Q: What does PET-MAD-S 1.6 (machine-learned potential) give for BiNa2K [Pmmn]?
A: The Voigt–Reuss–Hill shear modulus is 8.79 GPa, the Young's modulus (Voigt–Reuss–Hill average) is 21.37 GPa, the Poisson's ratio νH in the Hill approximation is 0.216, the vL (polycrystal) is 2.645 km/s, the shear sound speed (polycrystalline) is 1.592 km/s and the Debye temperature from elastic constants is 159.9 K.

Q: What does WC give for RhFeTiGe [F-43m]?
A: The density of states within about 0.2 eV of the Fermi energy is 0.550 states/eV per atom, the mean Fermi velocity ⟨vF⟩ is 2.109 10⁵ m/s, the spin polarization near the Fermi level is 97.07 % and the max. atomic spin moment ms is 0.974 μ_B.

Task: estimate the HSE06+D3 result for CaSr2Br6 [C2/m] (uniaxially strained by +1.5% along [001]).
Answer: calculated smallest direct gap 5.478 eV, strain energy per atom 0.583 meV/atom and stress along the uniaxial loading direction (positive for tension) 0.401 GPa

Task: estimate the LDA result for In2Au3Co [Cm] (remark: doubtful: it includes the strain energy of another functional's geometry).
Answer: ΔEf 0.00 eV per atom

Q: What does Stillinger-Weber (force field) give for Zn2HgCdTe4 [Pm]?
A: The frequency of the lowest Γ-point optical mode (negative values denote imaginary frequencies) is 47.16 1/cm.

Q: What does MACE-MPA-0 (machine-learned potential) give for alpha-NbO2 (biaxially strained by -1% in the (001) plane)?
A: The frequency of the lowest Γ-point optical mode (negative values denote imaginary frequencies) is 66.98 1/cm.

Q: What does r2SCAN give for AlRu3Ni4 [Pmmm] (+1.5% biaxial (001) strain at constant perpendicular cell length)?
A: The nearest-neighbor distance averaged over all atoms is 2.582 Å, the minimum distance from Al to its nearest neighbors is 2.594 Å and the distance from Al to its farthest first-shell neighbor is 2.611 Å.

Q: What does HSE06 give for InNi4BaO7 [F-43m] (up-up-down-down magnetic structure)?
A: The magnetization M is 0.00 Bohr magnetons per atom.